First-principles data

When orthorhombic Ta<sub>2</sub>Sc<sub>5</sub>B<sub>12</sub> (Immm) is calculated with r2SCAN, the B<sub>0</sub> is 220 GPa. When orthorhombic GaInS<sub>2</sub> (Pmn2<sub>1</sub>) is calculated with r2SCAN+rVV10, the B<sub>0</sub> is 37 GPa. We ran r2SCAN on Tm3YO6 (Ia-3) (temperature: 300) and found that its lattice thermal conductivity along the most conductive direction at 300 K (BTE, r2SCAN) is 13.18 W/m·K, its directionally averaged lattice thermal conductivity κ<sub>l</sub> at 300 K for a monoisotopic composition (Peierls–Boltzmann equation, r2SCAN) is 13.20 W/m·K, its r2SCAN BTE 4ph share of heat-carrying phonon scattering at T = 300 K is 2.0 %, its phonon mean free path at 50% cumulative lattice thermal conductivity at 300 K (BTE, r2SCAN) is 140.5 nm, its aa component of the lattice thermal conductivity tensor at 300 K (BTE with r2SCAN force constants) is 13.18 W/m·K and its lattice thermal conductivity along the b axis at 300 K (BTE, r2SCAN) is 13.18 W/m·K. We ran PBEsol on cubic TlPd<sub>2</sub>Fe<sub>6</sub>LaSb<sub>24</sub> (Fd-3) and found that its modulus of rigidity (G) is 61 GPa and its tensile modulus is 152 GPa. We ran r2SCAN+rVV10 on the orthorhombic HgGeSe<sub>3</sub> (310) surface (P222<sub>1</sub>) and found that its surface formation energy is 0.42 J m⁻². We ran strained cells' levels (r2SCAN, without spin-orbit coupling) on tetragonal ZnSb<sub>2</sub> (P4<sub>1</sub>2<sub>1</sub>2) (temperature: 600, bands: hse06, carriers: holes, doping: 19) and found that its valence-band deformation potential is 1.1 eV. When orthorhombic MgSiN<sub>2</sub> is calculated with G₀W₀@r2SCAN, before the exciton, the one-shot GW bandgap before subtracting the exciton binding energy is 6.28 eV. We ran r2SCAN on the (01-13) surface of Ni11GaGe6O24 (P-3m1) and found that its surface formation energy is 1.33 J m⁻².